DFT results

formula & symmetry & case & method & remark & result \\
\hline
Sr2NF & No. 227 & (210) surface, Sr termination above Sr2N2F2, from the bulk band edges & DFT-HSE06 & - & conduction band minimum below the vacuum level 0.31 eV \\
K(IF5)2(HF2) & No. 140 & neutral potassium vacancy (VK), K-rich limit & DFT-r2SCAN & - & energy of formation 7.33 eV \\
RhSnS4 & No. 10 & - & r2SCAN+rVV10 & - & exfoliation energy per unit area 27.6 meV Å⁻²; energy per atom required to isolate a layer from the bulk 105 meV per atom; interlayer binding energy for an energetically more favourable stacking 32.6 meV Å⁻²; monolayer density of states at the Fermi level 0.57 per eV per atom; single-layer work function Φ 6.67 eV \\
Ti4Ta2C5 & C2/m & (10-1) surface, ending in Ta over Ti4C5 & DFT-r2SCAN & - & average surface stress (fxx + fyy)/2 (positive in tension) 3.5 N/m \\
Sr2YInS5 & No. 36 & (100) surface, a half layer of Sr2YInS5 termination above Sr2YInS5, from the bulk band edges & DFT-r2SCAN & - & IP 5.36 eV \\
Sr2Cu2HfS5 & No. 12 & (10-1) surface, Cu termination above S, from the bulk band edges & DFT-HSE06 & - & conduction band minimum below the vacuum level 4.13 eV \\
Sr2Ni2Zn & R-3m & - & r2SCAN+rVV10 & - & exfoliation energy per unit area 41.5 meV Å⁻²; energy per atom required to isolate a layer from the bulk 124 meV per atom; interlayer binding energy for an energetically more favourable stacking 49.0 meV Å⁻²; monolayer density of states at the Fermi level 0.66 per eV per atom; single-layer work function Φ 2.83 eV \\
β-TeO3 & - & neutral tellurium vacancy (VTe), Te-rich limit & DFT-r2SCAN & - & formation energy without structural relaxation 13.15 eV; net magnetic moment change Δμ 2 Bohr magnetons \\
Ca2Ge0.375Si0.625O4 & No. 62 & statistically disordered mixed crystal & DFT-r2SCAN & - & volume per atom 14.0 Å³/atom \\
Sr2CoN2 & No. 139 & (101) surface, Sr termination above N, from the bulk band edges & DFT-r2SCAN & - & IP 2.17 eV \\
Sc6NbO12 & No. 148 & (14-50) surface, O termination above Sc6NbO10 & DFT-r2SCAN & - & surface energy 1.17 J/m^2 \\
WS0.133Te1.867 & No. 194 & statistically disordered mixed crystal & DFT-HSE06 & - & calculated band gap 1.28 eV \\
SrWO4 & No. 125 & samarium replacing strontium (SmSr) & r2SCAN with HSE06 band edges & further charges may be stable & PL band width W(300 K) for hole capture by the 0 state 0.71 eV \\
Si & - & pair made of substitutional gold and iron in an interstitial position (Au_Si–Fe_i) & DFT-HSE06 & at or just beyond a band edge in HSE06 & charge-state transition level (2+/+) referenced to the VBM -0.08 eV; charge-state transition level (2+/+) under the CBM 1.23 eV; charge-state transition level (-/2-) referenced to the VBM 1.18 eV; charge-state transition level (-/2-) under the CBM -0.04 eV \\
GaAs0.036N0.964 & No. 216 & statistically disordered mixed crystal & DFT-r2SCAN & - & E_form -0.59 eV/atom \\
HfSnS3 & No. 62 & fluorine replacing sulfur (FS), Wyckoff position 4c at (0.17, 0.25, 0.49), growth conditions giving the defect its lowest formation energy & r2SCAN+rVV10 with HSE06 band edges & - & formation energy (EF = Eg/2) 0.66 eV \\